| Crystal | System | Functional | Theoretical band gap [eV] |
|---|---|---|---|
| rhombohedral KNbO₃ | +1.5% uniaxial strain along [1-100] | TM | 2.29 |